Mo(N(CH3)2) adsorbed on Si-terminated hexagonal MoSi2(10-11)
functional: rev-vdW-DF2
minimum adsorbate–surface Mo–Si distance: 2.33 Å
shortest Mo_ads–Mo_surf distance: 2.65 Å
d(Mo–N) in the adsorbate: 1.95 Å
d(C–N) in the adsorbate: 1.45 Å

Mo(PF3)4(ads) on Mo3Si(110) with Si termination
functional: rev-vdW-DF2
minimum adsorbate–surface Mo–Si distance: 2.73 Å
shortest Mo_ads–Mo_surf distance: 2.97 Å
largest Mo-P bond length inside the adsorbate: 2.36 Å
largest F-P bond length inside the adsorbate: 1.59 Å